Compound & Space group & System & Functional & Remark & Result \\
\hline
Al4GaInN2P4 & Cm, #8 & - & hybrid DFT (HSE06) & - & computed smallest direct gap 1.597 eV \\
BiF6NSe2 & Cmmm, #65 & - & r²SCAN+D3(BJ) & doubtful: two programs disagree under rev-vdW-DF2 & mean electron mass 0.48 m_e \\
Ag3F7Hf & R3m, #160 & - & DFT (PBEsol) & - & onset of strong absorption (10 per μm) 2.803 eV; reflectance at 589 nm 11.02 %; refractive index at 589 nm 1.969; extinction coefficient at 589 nm 0.192; refractive index at 193 nm 1.775; extinction coefficient at 193 nm 0.458 \\
Be2S5Zn3 & R3m, #160 & - & mTASK & - & mean electron mass 0.41 m_e \\
Al5CoCu2NiRu & Amm2, #38 & - & PET-OMat-S (machine-learned potential) & - & volume 12.7 Å³/atom \\
AlCuMg2Se4 & I-42m, #121 & - & PET-OMat-S (machine-learned potential) & - & shear modulus (Hill average) 22.06 GPa; Young's modulus (Hill average) 58.22 GPa; elastic constant C11 71.92 GPa; elastic constant C12 44.08 GPa; elastic constant C13 44.27 GPa; elastic constant C33 75.10 GPa \\
CaPb2S3 & I4/mmm, #139 & - & hybrid DFT (HSE06) & - & lattice constant a 4.167 Å; lattice constant c 17.68 Å; density 5.957 g/cm³; mean distance to the nearest neighbour 2.871 Å \\
Mn2CoPt2Ni3 & Amm2 & - & DFT (r2SCAN) & - & density of states within about 0.2 eV of the Fermi level 0.493 states/eV per atom; spin polarisation near the Fermi level -35.67 %; largest spin moment on one atom 3.803 μB \\
K4NiPdS4 & C2/m, #12 & -3.6% biaxial strain in the (001) plane & DFT (PBEsol) & - & energy relative to the unstrained cell 12.23 meV/atom; mean in-plane stress, positive in tension -2.413 GPa \\
Ba2GeMg4O14Si3 & Pm, #6 & - & DFT (r2SCAN) & - & density 3.644 g/cm³; mean distance to the nearest neighbour 1.784 Å; lattice constant a 7.600 Å; lattice constant b 6.692 Å; lattice constant c 7.638 Å; β of the conventional cell 118.0 ° \\
ZrTi3B2 & P1 & P1 order with 41% unlike pairs & hybrid DFT (HSE06) & doubtful: it includes the strain energy of another functional's geometry & energy relative to the Cm order 0.341 meV/atom \\
Sn3Ta2Te10 & P-3m1, #164 & +3% biaxial strain in the (0001) plane, other dimensions held & HSE06+D3(BJ) & - & computed band gap 0.00 eV \\
AgLa3N3 & P4/mmm, #123 & - & vdW-DF-C09 & - & volume 18.2 Å³/atom \\
CoO6PbRu & P-31c, #163 & - & hybrid DFT (HSE06) & - & net moment 0.14 μB/atom \\
Bi4LiO14Sb3 & C2/c, #15 & - & r²SCAN+D3(BJ) & doubtful & hole mass (harmonic mean over directions) 3.880 m_e \\
Rb2I3BrF2 & Pmm2 & - & DFT (PBEsol) & - & energy relative to the I4mm order -6.703 meV/atom \\